Computed values

| Compound | Space group | System | Method | Remark | Result |
|---|---|---|---|---|---|
| Si-I | - | N at a substitutional site (NSi), charge 0, spin 1/2, about C3v symmetry, nucleus: Si with 4 Si at 2.32 to 2.35 Å, 2.32 Å from the atom with the most spin, mean of 3 alike | PBEsol on HSE06 geometries | - | net spin on the atom (in its Voronoi cell) 0.027 electrons |
| 4H-SiC | P63mc | Cu on Si's site, 4H polytype, charge 0, spin 3/2, on the hexagonal site of Si, about C3v symmetry, nucleus: Si with 4 C at 1.86 to 1.89 Å, 3.09 Å from the atom with the most spin, mean of 6 alike | DD-PBE0 on HSE06 geometries | - | net spin on the atom (in its Voronoi cell) 0.013 electrons |
| ferroelectric orthorhombic HfO2 | - | H at an interstitial site neighboring interstitial O (H_{i}–O_{i}), charge 0, spin 1/2, about C1 symmetry, nucleus: Hf with 7 O at 2.02 to 2.24 Å, 2.08 Å from the atom with the most spin | PBEsol on HSE06 geometries | this charge is never the stable one; the electron may be partly the host's own | net spin on the atom (in its Voronoi cell) -0.010 electrons |
| α-quartz SiO2 | - | Sn-on-Si substitution neighboring a missing O atom (SnSi–VO), charge -1, spin 1/2, about C1 symmetry, nucleus: Sn with 3 O at 2.02 to 2.04 Å, part of the defect and with the most spin | DFT-HSE06 | - | net spin on the atom (in its Voronoi cell) 0.351 electrons; net s spin on the atom (in its PAW sphere) 0.168 electrons; net p spin on the atom (in its PAW sphere) 0.091 electrons; net d spin on the atom (in its PAW sphere) 0.028 electrons; net f spin on the atom (in its PAW sphere) 0.004 electrons |